Calculated properties

crystal	case	method	remark	shift in the silicon 2p core-electron binding energy from its mean between 3 and 5.5 Å from the metal in defect-free amorphous SiO2 [eV]
sandwich of non-crystalline SiO2 between ruthenium (0001) slabs enriched in oxygen by 1.1 atoms per nm²	Si atom (bonded to 3 O at 1.63 to 1.68 Å and 1 N at 1.65 Å; bonded to the added N; 4.6 Å into the amorphous SiO2 from the electrode's outer plane) at N on O's site (4.4 Å into the amorphous SiO2 from the electrode's outer plane) in a stack	r²SCAN ΔSCF	atoms' shifts narrowly missed their lab check; one small model of the interface; the shift's zero is unsure by a few tenths of an eV; the frozen core made Si's shifts 12% too large in test molecules	-2.74